Simulation summary

formula  symmetry  method  result
RbNa2LiH4  #63  r2SCAN shifted to the HSE06 gap  RI (long-wavelength limit) 1.66; ε∞ 2.74; index of refraction n for 589 nm light 1.70; Δn (long-wavelength limit) 0.012; Δn at 589 nm 0.013; reciprocal dispersive power 20
C9H7N3O  #15  r2SCAN+rVV10 shifted to the HSE06 gap  RI (long-wavelength limit) 1.86; ε∞ 3.45; index of refraction n for 589 nm light 1.93; Δn (long-wavelength limit) 0.592; Δn at 589 nm 0.700; reciprocal dispersive power 14
TlScSe4  #125  r2SCAN+rVV10 shifted to the HSE06 gap  RI (long-wavelength limit) 3.12; ε∞ 9.72; index of refraction n for 589 nm light 3.87; Δn (long-wavelength limit) 0.467; Δn at 589 nm 0.673; optical absorption edge at 1 μm⁻¹ (direct transitions only) 2.03 eV
CsEuP4O12  #14  r2SCAN shifted to the HSE06 gap  RI (long-wavelength limit) 1.60; ε∞ 2.55; index of refraction n for 589 nm light 1.61; Δn (long-wavelength limit) 0.023; Δn at 589 nm 0.029; reciprocal dispersive power 50
RbLi6OsO6  #166  r2SCAN shifted to the HSE06 gap  RI (long-wavelength limit) 1.92; ε∞ 3.68; index of refraction n for 589 nm light 1.97; Δn (long-wavelength limit) 0.044; Δn at 589 nm 0.051; reciprocal dispersive power 19
RbAgZrSe2S  #11  r2SCAN+rVV10 shifted to the HSE06 gap  RI (long-wavelength limit) 2.63; ε∞ 6.92; index of refraction n for 589 nm light 3.08; Δn (long-wavelength limit) 0.257; Δn at 589 nm 0.591; optical absorption edge at 1 μm⁻¹ (direct transitions only) 2.05 eV
Ba2MgAl2As4  C2/m  r2SCAN+rVV10 shifted to the HSE06 gap  RI (long-wavelength limit) 3.10; ε∞ 9.63; index of refraction n for 589 nm light 3.77; Δn (long-wavelength limit) 0.094; Δn at 589 nm 0.684; optical absorption edge at 1 μm⁻¹ (direct transitions only) 1.40 eV
RbSr2OsO5  #71  r2SCAN shifted to the HSE06 gap  RI (long-wavelength limit) 2.15; ε∞ 4.64; index of refraction n for 589 nm light 2.35; Δn (long-wavelength limit) 0.337; Δn at 589 nm 0.643; optical absorption edge at 1 μm⁻¹ (direct transitions only) 2.68 eV